With r2SCAN with HSE06 band edges, we obtain for a film of Sc5Si3 on Si(110), with S segregated at the interface (remark: this method failed its lab check) a ΦBn of 0.22 eV and a ΦBp of 0.90 eV.
Calculations on Au(111) deposited on CeO2(110) (fluorite structure) with r2SCAN+rVV10 (remark: this method failed a lab check: a work of adhesion's change between two substrates) yield an interface separation energy of 0.82 J/m^2, a work of adhesion (capped at twice the metal surface energy) of 0.82 J/m^2 and an equilibrium contact angle of 109 °.
Calculations on Ga(010) on BP(110) (zinc blende structure) with r2SCAN+rVV10 (remark: this method failed its lab check) yield an interface separation energy of 2.23 J/m^2, a work of adhesion (capped at twice the metal surface energy) of 2.23 J/m^2 and an equilibrium contact angle of 47 °.
Calculations on Cr3Ga on AlSb(001) with r2SCAN with HSE06 band edges (remark: this method failed its lab check) yield a ΦBn of 0.72 eV and a ΦBp of 0.85 eV.
With r2SCAN+rVV10, we obtain for TbZn(110) deposited on ScB2(10-11) a work of separation per unit area of 2.58 J/m^2, a closest atomic contact across the interface of 2.22 angstrom and a Φ(TbZn) − Φ(ScB2) of -0.23 eV.
With r2SCAN with HSE06 band edges, we obtain for TaIr3 on CdTe(001) (remark: this method failed its lab check) a ΦBn of 0.59 eV and a ΦBp of 0.65 eV.
With r2SCAN+rVV10 with dielectric-dependent hybrid r2SCAN band edges, we obtain for F-43m ZnTe(110) on I-42d AgInSe2(110) (remark: not checked against measurements) a valence-band edge of ZnTe above that of AgInSe2 of 0.34 eV and a conduction-band edge of ZnTe above that of AgInSe2 of 1.59 eV.
Calculations on the a-Al2O3/In2AsP interface with dielectric-dependent PBE0 (remark: a learned potential made the glass; this method failed its lab check) yield a calculated gate dielectric bandgap of 7.250 eV.
With r2SCAN+rVV10 with HSE06 band edges, we obtain for an YIr2(110)/Rb2ZnCl4(010) stack (remark: this method failed a lab check: a barrier's change between two metals on one substrate) a ΦBn of 1.88 eV and a ΦBp of 4.08 eV.
With r2SCAN+rVV10, we obtain for Au(111) deposited on LaGaO3(120) (orthorhombic perovskite structure) (remark: this method failed a lab check: a work of adhesion's change between two substrates) an interface separation energy of 0.82 J/m^2, a work of adhesion (capped at twice the metal surface energy) of 0.82 J/m^2 and an equilibrium contact angle of 109 °.
With r2SCAN+rVV10, we obtain for V3B2(100) deposited on Ni3Sn4(001) a work of separation per unit area of 3.68 J/m^2, a closest atomic contact across the interface of 2.05 angstrom and a Φ(V3B2) − Φ(Ni3Sn4) of -0.71 eV.
Calculations on Fd-3m ZnGa2O4(100) on P4/nmm BaHfN2(001) with r2SCAN+rVV10 with HSE06 band edges yield a valence-band edge of ZnGa2O4 above that of BaHfN2 of -3.13 eV and a conduction-band edge of ZnGa2O4 above that of BaHfN2 of -0.85 eV.
Calculations on Pb0.5Sr0.5SnO3/Sr0.5Pb0.5Zr0.75Ti0.25O3, (001) orientation, at the in-plane lattice constant of KTaO3 with a dielectric-dependent hybrid + SOC (remark: this method failed a lab check: barrier for electrons) yield a conduction-band edge of Sr0.5Pb0.5Zr0.75Ti0.25O3 above that of Pb0.5Sr0.5SnO3 of 0.456 eV.
With r2SCAN+rVV10, we obtain for Gd2O3(110) deposited on AlP(110) a work of separation per unit area of 2.13 J/m^2, a closest atomic contact across the interface of 1.77 angstrom and a dipole potential step across the interface of -3.14 eV.
With r2SCAN with HSE06 band edges, we obtain for a film of Hf5Si3 on Si(001), with Ga segregated at the interface (remark: this method failed its lab check) a ΦBn of 0.33 eV and a ΦBp of 0.78 eV.
Calculations on P4/mmm CoPt(100) on P42/nmc HfO2(100) with r2SCAN+rVV10 yield a closest atomic contact across the interface of 1.94 angstrom and a dipole potential step across the interface of 1.03 eV.
Calculations on Ir(100) deposited on SrHfO3(101) with r2SCAN+rVV10 yield a closest atomic contact across the interface of 2.09 angstrom and a dipole potential step across the interface of 1.65 eV.
With r2SCAN+rVV10, we obtain for In(101) deposited on In2O3(110) (bixbyite structure) (remark: this method failed a lab check: a work of adhesion's change between two substrates) an interface separation energy of 1.26 J/m^2, a work of adhesion (capped at twice the metal surface energy) of 1.03 J/m^2 and an equilibrium contact angle of 0 °.
Calculations on a film of SrVO3 on diamond(111) with r2SCAN with HSE06 band edges (remark: this method failed its lab check) yield a ΦBn of 3.60 eV and a ΦBp of 1.69 eV.
With r2SCAN+rVV10 with HSE06 band edges, we obtain for Fd-3m Y2Ti2O7(110) on Cmcm MgTi2O5(001) a valence-band edge of Y2Ti2O7 above that of MgTi2O5 of 0.12 eV and a conduction-band edge of Y2Ti2O7 above that of MgTi2O5 of 0.17 eV.
Calculations on a Bi(0001)/AlAs(110) stack with r2SCAN+rVV10 with HSE06 band edges (remark: this method failed a lab check: a barrier's change between two metals on one substrate) yield a ΦBn of 0.99 eV and a ΦBp of 0.99 eV.
Calculations on Au3Rh on amorphous ZrO2 with r²SCAN (remark: a learned potential made the glass; this method failed a lab check: effective work function on HfO₂) yield an EWF of 4.885 eV.
Calculations on Hf2Te(001) deposited on Sb2Te3(0001) with r2SCAN+rVV10 yield a closest atomic contact across the interface of 2.90 angstrom and a dipole potential step across the interface of -0.86 eV.
With r2SCAN+rVV10, we obtain for Pm-3m LaCd(110) on P-6m2 WC(10-10) a work of separation per unit area of 3.07 J/m^2, a closest atomic contact across the interface of 2.49 angstrom and a Φ(LaCd) − Φ(WC) of -2.13 eV.